First-principles data

We ran PBEsol on HSE06 geometries on Mg on Si's site next to O on C's site in 4H-SiC (P63mc) (4H polytype, charge +1, spin 1/2, on the hexagonal site of C and the quasi-cubic site of Si, about C1 symmetry, nucleus: Si with 4 C at 1.86 to 1.90 Å, 1.86 Å from the atom with the most spin) (remark: the isotropic part lacks core polarization) and found that its isotropic hyperfine constant a(²⁹Si) is 14.7 MHz and its b(²⁹Si) (A∥ = a + 2b) is -0.57 MHz.